Computed values

1. a Si dangling bond (backed by two O and one Si) near the interface of SiO2 on Si0.75Ge0.25(110) strained to Si, 1.4 Å into the amorphous SiO2 from interface 1, total charge 0, reaction: Si-H + HF → Si-F + H2: r2SCAN + transition-state theory with a kT/h prefactor (remark: one path at one site in one model; not checked against measurements) log10 of the zero-point-corrected forward rate per second (at 125 °C) -3.7, log10 of the zero-point-corrected forward rate per second (at 400 °C) 3.3
2. Si dangling bond (Si₂Ge back-bonds) near the interface of HfO2/SiO2 with Si0.75Ge0.25(001) strained to the Si lattice, 0.4 Å into the Si0.75Ge0.25 from interface 1, the upper (001) face of Si0.75Ge0.25 against SiO2, total charge 0, reaction: Si-H → H in one of that atom's back bonds: HISS + transition-state theory with a kT/h prefactor (remark: one path at one site in one model; the same calculation in HSE06 missed its lab check) log10 of the zero-point-corrected forward rate per second (at 125 °C) -10.0, log10 of the zero-point-corrected forward rate per second (at 400 °C) -0.4, log10 of the zero-point-corrected reverse rate per second (at 125 °C) 8.9, log10 of the zero-point-corrected reverse rate per second (at 400 °C) 10.8
3. O vacancy near the interface of SiO2 on Si0.5Ge0.5(001) strained to Si, 0.9 Å into the Si0.5Ge0.5 from interface 1, total charge 0, reaction: Si-Si + H2 → Si-H + H-Si: r2SCAN+rVV10 + transition-state theory with a kT/h prefactor (remark: one path at one site in one model; the reactants have a lower arrangement; not checked against measurements) log10 of the zero-point-corrected forward rate per second (at 125 °C) -4.6, log10 of the zero-point-corrected forward rate per second (at 400 °C) 2.8
4. missing O atom near the interface of a SiO2 film on Si(001), 0.0 Å into the Si from interface 1, total charge 0, reaction: Si-Si + HF → Si-F + H-Si: r2SCAN + transition-state theory with a kT/h prefactor (remark: one path at one site in one model; an end point may not be fully relaxed; more than one step, with one saddle converged; the path dips below its start; the reactants have a lower arrangement; not checked against measurements) log10 of the zero-point-corrected forward rate per second (at 125 °C) -3.1, log10 of the zero-point-corrected forward rate per second (at 400 °C) 3.7
5. an As dangling bond (backed by one As, one Ga and one In) near the interface of Al2O3 on As-terminated In0.5Ga0.5As(001), 1.3 Å into the In0.5Ga0.5As from interface 1, the upper As-terminated (001) face of In0.5Ga0.5As against Al2O3, total charge 0, reaction: As-H + H′2 → As-H′ + HH′: HISS + transition-state theory with a kT/h prefactor (remark: one path at one site in one model; not checked against measurements) log10 of the zero-point-corrected forward rate per second (at 125 °C) -17.8, log10 of the zero-point-corrected forward rate per second (at 400 °C) -5.0, log10 of the zero-point-corrected reverse rate per second (at 125 °C) -11.3, log10 of the zero-point-corrected reverse rate per second (at 400 °C) -1.2
6. Si DB backed by three N atoms near the interface of Si3N4 with the polar faces of GaN, 5.1 Å into the amorphous Si3N4 from interface 2, the N face, (000-1), of GaN against Si3N4, total charge 0, reaction: Si-H + H′2 → Si-H′ + HH′: HISS + transition-state theory with a kT/h prefactor (remark: one path at one site in one model; a route with other bond changes is lower; not checked against measurements) log10 of the zero-point-corrected forward rate per second (at 125 °C) -24.1, log10 of the zero-point-corrected forward rate per second (at 400 °C) -8.8, log10 of the zero-point-corrected reverse rate per second (at 125 °C) -24.1, log10 of the zero-point-corrected reverse rate per second (at 400 °C) -8.8
7. missing O atom near the interface of amorphous Al2O3 with amorphous InGa3Zn2O8, 6.7 Å into the amorphous InGa3Zn2O8 from interface 2, total charge 0, reaction: the O vacancy + H2 → 2 H on its cations: RPBE + transition-state theory with a kT/h prefactor (remark: one path at one site in one model; not checked against measurements) log10 of the zero-point-corrected forward rate per second (at 125 °C) -0.2, log10 of the zero-point-corrected forward rate per second (at 400 °C) 5.4, log10 of the zero-point-corrected reverse rate per second (at 125 °C) 5.3, log10 of the zero-point-corrected reverse rate per second (at 400 °C) 8.6
8. Ga DB backed by three N atoms near the interface of Si3N4 with the polar faces of Al0.25Ga0.75N, 0.6 Å into the Al0.25Ga0.75N from interface 1, the metal face, (0001), of Al0.25Ga0.75N against Si3N4, total charge 0, reaction: among the atoms of Ga• + HF, a step that breaks Al-H and N-H and forms H-H: r2SCAN + transition-state theory with a kT/h prefactor (remark: one path at one site in one model; a more direct path may be much lower; a carrier stays in the bands, so the reacting atoms have another charge; not checked against measurements) log10 of the zero-point-corrected forward rate per second (at 125 °C) 2.5, log10 of the zero-point-corrected forward rate per second (at 400 °C) 7.0
9. regular Si-Si bond near the Si4O5N2/Si(001) interface, 0.1 Å into the amorphous Si4O5N2 from interface 2, total charge 0, reaction: among the atoms of Si-Si + H2O, a step that breaks Si-Si and O-H and forms Si-H, Si-O and Si-H: r2SCAN + transition-state theory with a kT/h prefactor (remark: one path at one site in one model; a more direct path may be much lower; not checked against measurements) log10 of the zero-point-corrected forward rate per second (at 125 °C) -10.5, log10 of the zero-point-corrected forward rate per second (at 400 °C) -0.7, log10 of the zero-point-corrected reverse rate per second (at 125 °C) 6.0, log10 of the zero-point-corrected reverse rate per second (at 400 °C) 9.1
10. O vacancy near the interface of HfO2/SiO2 on Si(110), 1.2 Å into the amorphous SiO2 from interface 1, the upper (110) face of Si against SiO2, total charge 0, reaction: Si-Si + H2 → Si-H + H-Si: HSE06 + transition-state theory with a kT/h prefactor (remark: one path at one site in one model; not checked against measurements) log10 of the zero-point-corrected forward rate per second (at 125 °C) -3.4, log10 of the zero-point-corrected forward rate per second (at 400 °C) 3.5, log10 of the zero-point-corrected reverse rate per second (at 125 °C) -19.1, log10 of the zero-point-corrected reverse rate per second (at 400 °C) -5.8
11. ordinary oxygen site in the vicinity of the interface of amorphous HfO2 on amorphous InGaZnO4, 0.9 Å into the amorphous InGaZnO4 from interface 2, total charge +1, reaction: O-H → H on another O, sought towards the channel's middle: HSE06 + transition-state theory with a kT/h prefactor (remark: one path at one site in one model; not checked against measurements) log10 of the zero-point-corrected forward rate per second (at 125 °C) 2.1, log10 of the zero-point-corrected forward rate per second (at 400 °C) 6.7, log10 of the zero-point-corrected reverse rate per second (at 125 °C) 4.4, log10 of the zero-point-corrected reverse rate per second (at 400 °C) 8.1
12. missing O atom near the interface of amorphous ZrO2 with amorphous SiO2, 5.4 Å into the amorphous SiO2 from interface 1, total charge 0, reaction: Si-Si + H2 → Si-H + H-Si: r2SCAN+rVV10 + transition-state theory with a kT/h prefactor (remark: one path at one site in one model; may include a change elsewhere in the stack; not checked against measurements) log10 of the zero-point-corrected forward rate per second (at 125 °C) -16.9, log10 of the zero-point-corrected forward rate per second (at 400 °C) -4.5, log10 of the zero-point-corrected reverse rate per second (at 125 °C) -14.4, log10 of the zero-point-corrected reverse rate per second (at 400 °C) -3.0
13. missing O atom near the interface of amorphous HfO2 with amorphous InGaZn4O7, 5.4 Å into the amorphous HfO2 from interface 1, total charge +1, reaction: H in the O vacancy → the vacancy + H on a nearby anion: HSE06 + transition-state theory with a kT/h prefactor (remark: one path at one site in one model; not checked against measurements) log10 of the zero-point-corrected forward rate per second (at 125 °C) -13.5, log10 of the zero-point-corrected forward rate per second (at 400 °C) -2.5, log10 of the zero-point-corrected reverse rate per second (at 125 °C) 9.8, log10 of the zero-point-corrected reverse rate per second (at 400 °C) 11.3
14. ordinary oxygen site in the vicinity of the interface of amorphous SiO2 on amorphous InGaZnO4, 5.6 Å into the amorphous SiO2 from interface 1, total charge +1, reaction: O-H → H on another O, sought towards the channel's middle: HISS + transition-state theory with a kT/h prefactor (remark: one path at one site in one model; not checked against measurements) log10 of the zero-point-corrected forward rate per second (at 125 °C) 8.6, log10 of the zero-point-corrected forward rate per second (at 400 °C) 10.6
15. Si2N• center near the Si2N2O/Si(001) interface, 4.6 Å into the amorphous Si2N2O from interface 1, total charge 0, reaction: N-H → bare N + H on a nearby anion: HSE06 + transition-state theory with a kT/h prefactor (remark: one path at one site in one model; not checked against measurements) log10 of the zero-point-corrected forward rate per second (at 125 °C) -20.9, log10 of the zero-point-corrected forward rate per second (at 400 °C) -6.8, log10 of the zero-point-corrected reverse rate per second (at 125 °C) 4.4, log10 of the zero-point-corrected reverse rate per second (at 400 °C) 8.1
16. missing O atom near the interface of amorphous HfO2 with amorphous Al2O3, 5.0 Å into the amorphous Al2O3 from interface 1, total charge +2, reaction: H in the O vacancy + H on a nearby anion → the vacancy + H2: r2SCAN + transition-state theory with a kT/h prefactor (remark: one path at one site in one model; not checked against measurements) log10 of the zero-point-corrected forward rate per second (at 125 °C) -1.3, log10 of the zero-point-corrected forward rate per second (at 400 °C) 4.7, log10 of the zero-point-corrected reverse rate per second (at 125 °C) 10.0, log10 of the zero-point-corrected reverse rate per second (at 400 °C) 11.4